GGA-PBEsol predicts that Ga₂Si₂O₇ (C2/m, No. 12) has a mean electron effective mass of 0.37 m_e.

AM05 predicts that CsRbHgO2 (I4mm) has a mean electron effective mass of 0.76 m_e.